Compound, Symmetry, System, Theory, Remark, Result
RuNi3Ge3Si, Pm, -2.4% biaxial strain in the (001) plane, GGA-PBE, -, N(E) within ~0.2 eV of EF 0.268 states/eV per atom; strain-induced change in total energy 13.06 meV/atom; average in-plane stress (tensile positive) -6.406 GPa
MgZn4S5, R3m, +3% biaxial strain in the (0001) plane, PBE+D3, -, effective mass of electrons 0.19 m_e
Cu1 Fe1 P1, P-62m, -, MACE-MPA-0 (machine-learned potential), -, atomic volume 12 Å3/atom
ordered Sn0.2Si0.8C, P3m1, -, r²SCAN, without LO-TO splitting, highest optical phonon frequency at Γ 935 1/cm